First-principles data

* cyclo[C(C(CH2)2)CHCHC(CH3)CHCH](ads) → cyclo[C(C(CH2)2)CCHC(CH3)CHCH](ads) + H(ads) on Ru(10-15): r2SCAN+rVV10//rev-vdW-DF2 (remark: not checked against measurements) surface reaction energy ΔE, each adsorbate in its own cell -0.28 eV